Relaxed structures from a DFT study of Ni substituting for Ir at the Σ3 (112)[1-10] symmetric tilt grain boundary in CsCl-type IrAl

They can include metastable forms and reference structures, such as a clean host or a free molecule. Learned potentials proposed many of the starting structures, and made any amorphous part.

A slab (Al80Ir79Ni, net moment 1.3 μB), relaxed in r2SCAN with the first 24 atoms held:
160
Lattice="8.4672 5.1851 0 -8.4672 5.1851 0 0 0 36.31" pbc="T T F"
Al -0.002 0.932 17.431
Ir -4.236 3.514 17.407
Ir -0.002 3.514 17.407
Ir 4.231 3.514 17.407
Al -4.236 6.117 17.431
Al -0.002 6.117 17.431
Al 4.231 6.117 17.431
Ir -0.002 8.699 17.407
Ir -2.119 1.817 18.763
Ir 2.114 1.817 18.763
Al -6.353 4.407 18.77
Al -2.119 4.407 18.77
Al 2.114 4.407 18.77
Al 6.348 4.407 18.77
Ir -2.119 7.002 18.763
Ir 2.114 7.002 18.763
Al -0.002 0.924 20.101
Ir -4.236 3.503 20.126
Ir -0.002 3.503 20.126
Ir 4.231 3.503 20.126
Al -4.236 6.109 20.101
Al -0.002 6.109 20.101
Al 4.231 6.109 20.101
Ir -0.002 8.688 20.126
Ni 4.229 2.711 5.438
Al -6.366 5.961 6.475
Al -2.107 5.961 6.474
Al 2.121 5.971 6.491
Al 6.339 5.969 6.491
Ir 2.133 3.349 6.627
Ir -2.131 3.384 6.647
Ir -2.141 8.532 6.626
Ir 2.124 8.569 6.646
Al -4.238 4.296 7.512
Al -0.012 4.32 7.479
Al 4.23 4.335 7.52
Al 0.003 9.504 7.478
Ir 0.001 1.681 7.678
Ir -4.238 6.84 7.722
Ir 4.231 6.843 7.684
Ir -0.007 6.867 7.679
Al -2.122 2.579 8.919
Al 2.105 2.575 8.928
Al -2.115 7.762 8.928
Al 2.113 7.763 8.919
Ir -6.348 5.179 8.961
Ir -2.131 5.18 8.961
Ir 2.103 5.168 8.954
Ir 6.355 5.169 8.955
Al -0.004 0.88 10.067
Ir 4.228 3.464 10.148
Al -4.239 6.046 10.12
Al -0.004 6.064 10.067
Al 4.23 6.058 10.071
Ir -4.239 3.475 10.156
Ir -0.01 3.48 10.152
Ir -0.001 8.665 10.152
Al -6.355 4.334 11.348
Al -2.12 4.334 11.349
Al 2.112 4.335 11.346
Al 6.347 4.335 11.346
Ir -2.122 1.739 11.369
Ir 2.107 1.741 11.376
Ir -2.118 6.926 11.375
Ir 2.112 6.924 11.369
Ir -0.005 0.031 12.583
Al -4.237 2.619 12.554
Al -0.008 2.623 12.553
Al 4.23 2.621 12.556
Ir -4.238 5.214 12.596
Ir -0.004 5.217 12.584
Ir 4.229 5.213 12.581
Al 0 7.808 12.552
Ir -2.121 3.488 13.8
Ir 2.112 3.488 13.797
Al -6.356 6.077 13.805
Al -2.119 6.077 13.805
Al 2.113 6.077 13.801
Al 6.346 6.078 13.801
Ir -2.12 8.673 13.797
Ir 2.113 8.673 13.799
Ir -0.004 1.77 14.998
Al -4.237 4.362 15.023
Al -0.004 4.363 15.017
Al 4.23 4.362 15.017
Ir -4.237 6.956 15
Ir -0.003 6.956 14.998
Ir 4.23 6.953 14.997
Al -0.004 9.548 15.017
Ir -6.354 5.231 16.249
Ir -2.119 5.232 16.25
Ir 2.114 5.231 16.247
Ir 6.348 5.231 16.248
Al -2.12 2.633 16.273
Al 2.114 2.633 16.272
Al -2.119 7.818 16.272
Al 2.114 7.817 16.273
Al -2.119 2.625 21.268
Al 2.115 2.625 21.27
Ir -6.352 5.225 21.281
Ir -2.121 5.226 21.278
Ir 2.114 5.226 21.28
Ir 6.348 5.226 21.28
Al -2.12 7.81 21.27
Al 2.114 7.81 21.269
Ir -0.001 1.752 22.533
Al -0.002 4.347 22.511
Al -4.237 4.352 22.523
Al 4.23 4.35 22.514
Ir -4.237 6.94 22.536
Ir -0.007 6.937 22.533
Ir 4.23 6.94 22.529
Al -0.004 9.532 22.512
Ir -2.119 3.48 23.723
Ir 2.116 3.483 23.729
Al -6.348 6.064 23.748
Al -2.126 6.065 23.747
Al 2.113 6.067 23.748
Al 6.347 6.067 23.748
Ir -2.125 8.668 23.729
Ir 2.11 8.664 23.724
Ir -0.008 5.184 24.94
Ir 4.229 5.186 24.948
Ir 8.466 5.183 24.94
Al -4.237 2.6 24.958
Al 0.005 2.592 24.965
Al 4.229 2.6 24.982
Ir -4.238 5.191 24.955
Al -0.011 7.777 24.965
Ir -2.121 1.733 26.164
Ir 2.127 1.731 26.157
Al -6.349 4.324 26.227
Al -2.125 4.324 26.226
Al 2.124 4.323 26.238
Al 6.336 4.322 26.238
Ir -2.137 6.916 26.157
Ir 2.113 6.918 26.163
Ir -4.237 3.442 27.328
Ir 0.001 3.433 27.337
Ir -0.01 8.617 27.338
Al -0.01 0.837 27.369
Ir 4.229 3.391 27.425
Al 0.002 6.023 27.368
Al 4.229 6.042 27.395
Al -4.236 6.056 27.564
Ir -6.34 5.122 28.612
Ir -2.131 5.123 28.612
Ir 6.355 5.073 28.648
Al 2.135 2.51 28.737
Ir 2.105 5.076 28.65
Al -2.143 7.693 28.737
Al -2.101 2.557 28.797
Al 2.097 7.744 28.799
Ir 0.019 1.621 29.637
Ir -0.024 6.806 29.637
Al -4.235 4.312 29.722
Al 4.23 4.473 29.731
Ir 4.232 6.932 29.662
Al -0.015 4.21 29.815
Al 0.01 9.395 29.814
